First-principles data

We ran r²SCAN on monoclinic Ca₂Rh₂Zn₃Ga [Cm, no. 8] and found that its B0 is 66 GPa.